{"compound": "h-BN", "space_group": "P63/mmc", "system": "Al on B's site next to B on N's site, at the measured lattice, charge +2, atom: B with 3 N at 1.53 to 1.67 Å and 1 Al at 2.11 Å, part of the defect", "method": "r2SCAN", "Bader charge of B (ground state) [e]": 1.51, "change in the Bader charge of B (from the perfect crystal) [e]": -0.71}